First-principles data

crystal & symmetry & case & method & remark & result \\
\hline
Ru(0001)/bcc Ta(110) CSL heterointerface containing In & - & A = 0.76 nm² per solute, coincidence lattice of 6:5 surface meshes, azimuthal rotation 19.5°, Ta strained by 0.2% and -1.8% & RPBE & the same calculation in r2SCAN missed its lab check; an idealized interface, with no sites tried inside the Ta; the conductor would break within itself first & effect of solute on work of separation, per solute atom, Rice-Wang (positive = cohesion-enhancing, negative = embrittling), Ta-side fracture surface carrying the solute -1.30 eV \\
alpha-tin monoxide & - & complex of In at the Sn position and a vacant O site, charge state -1 & r2SCAN & the vacancy's electrons may be shared out unevenly & mean QTAIM charge q(O) of 2 atoms 2.2 Å from the centre of the defect -1.31 e; mean QTAIM charge q(Sn) of 2 atoms 2.7 Å from the centre of the defect 0.94 e; net Bader charge of one tin atom located 2.8 Å from the centre of the defect 0.86 e; net Bader charge of one oxygen atom located 3.0 Å from the centre of the defect -1.31 e; mean QTAIM charge q(O) of 2 atoms 3.6 Å from the centre of the defect -1.31 e; mean QTAIM charge q(Sn) of 4 atoms 3.8 Å from the centre of the defect 1.31 e \\
alpha-alumina & - & C at the Al position, net magnetization 1 μB (q = -2), 2 μB (q = -3) & HISS & one charge is never the lowest (negative U); the spin is unsure; such values missed their lab check & full width at half maximum of the emission band at 0 K for hole capture at charge -3 0.75 eV \\
initially bare monoclinic HfO2(-111), then modified (O replaced by 2 Cl: 0.8 per nm²) & - & recoil ejection of HfCl from the surface, kick along the outward normal to the group HfCl as a whole with ligands that it shared with its neighbours, which has 5 Hf-O, 1 Hf-Cl and 1 Cl-Hf bonds to the surface and whose Hf lies 1.77 Å below the highest atom, 1.31 nm² cell at 0 K, one trajectory after a recoil of 19.6 eV, the departing fragment being the kicked atoms with any ligands that hung on them, less any that have broken away & r2SCAN molecular dynamics & may be off, as the trajectory didn't conserve energy well & upward displacement of the departing fragment at t = 150.36 fs 3.51 angstrom; upward displacement of the departing fragment at t = 199.95 fs 4.02 angstrom; upward displacement of the departing fragment at t = 243.04 fs 4.51 angstrom; upward displacement of the departing fragment at t = 290.26 fs 5.00 angstrom; upward displacement of the departing fragment at t = 348.41 fs 5.51 angstrom \\
protolytic elimination of HI from TiFI3 + HF to form TiF2I2 in the gas phase & - & - & ωB97X-D3(BJ) & - & change in entropy from reactants to products at 298 K and 1 bar 11.7 J/(mol K); ΔZPE_rxn -6.0 kJ mol⁻¹ \\
gallium arsenide (GaAs) & - & complex of Si at the Ga position and a vacant Ga site, charge 0, Cs symmetry, local vibrational mode: the highest of 3 & PBEsol at r2SCAN's lattice & the ground state's spin is unsure & harmonic wavenumber for a supercell of 64 lattice sites with single-k-point sampling 371 cm⁻¹ \\
diamond (carbon) & - & Pd substitutional, ground-state configuration in each charge state & DD-r2SCAN & - & Ω_rel for q = -1 with E_F at the valence-band maximum 13.5 Å3; relaxation volume (charge state -1, electron reservoir at the CBM) 12.6 Å3; rate of change of the formation energy with equibiaxial tensile strain in (001), charge -1, Fermi level at the top of the valence band -704 meV/%; strain sensitivity of the charged-state formation energy at the VBM, q = -1, uniaxial tensile stress along [110], signed per unit tensile strain -348 meV/% \\
InSb (space group F-43m) doped with 9.0×10²⁰ cm⁻³ C occupying 6.25% of the In sublattice & - & periodic dopant array, charge state q = 0, cell fixed to the undoped r2SCAN+rVV10 lattice, no SOC & r2SCAN & not checked against measurements; its carriers are neither clearly free nor bound; the conduction band edge is ill-defined & conduction band edge shift ΔE_c on doping (lowest split level) -0.783 eV; unfolded spectral weight of the lowest component of the split conduction band minimum 61 %; doping-induced shift of the second-lowest level of the split conduction band edge 1.036 eV; spectral weight of the first excited sublevel of the split conduction band minimum (CBM) 34 % \\
zirconium diboride (ZrB2) & P6/mmm & Sb at the B position & r2SCAN & not checked against measurements; may not be converged with the cell's size & solution energy of Sb relative to bulk Sb and bulk B 7.57 eV \\
amorphous mixed oxide of indium, gallium and zinc in the atomic proportions 1:4:1 & - & O atom (bonded to 1 In, 1 Ga and 2 Zn; 2.92 Å from the defect) at an O vacancy holding two H (charge +2; as one H on metal and a hydroxyl; the missing O was bonded to 1 In, 1 Ga and 1 Zn; nearest metals Ga at 2.1 Å, Zn at 2.2 Å, In at 2.7 Å, Ga at 2.8 Å and Zn at 3.1 Å) & r2SCAN & not checked against measurements; a learned potential made the glass; without the cell's charged background, about 0.2 eV higher per unit of positive charge; with the core hole its sign may differ & O 1s XPS binding energy shift (initial-state approximation) referenced to the mean of all O sites in the defect-free film 0.11 eV; defect-induced initial-state shift in the O 1s binding energy of the same atom 0.12 eV \\
cubic indium oxide & - & complex of Ga at the In position and N at the O position, charge +3, spin 1, on the In site with 6 O at a mean 2.19 Å, about C1 symmetry, nucleus: In with 5 O at 2.08 to 2.17 Å, 2.9 Å from the atom with the most spin & HSE06 & the ground state is unsure; the isotropic part lacks core polarization & A_iso(¹¹⁵In) -21.7 MHz; b(¹¹⁵In) (A∥ = a + 2b) 2.30 MHz \\
the reaction Rh(C2H4)2(acac)* → Rh(CH3C(O)CHC(CH2)O)(C2H4)2* + H* on Rh(111) precovered with 10.2 O per nm² & - & 1.57 nm² cell, acac: acetylacetonate & rev-vdW-DF2 & this method missed its lab check on clean surfaces' barriers; it binds differently on the clean surface & transition-state destabilization relative to the clean surface, both energies referenced to the gas (positive = less stable) 1.75 eV \\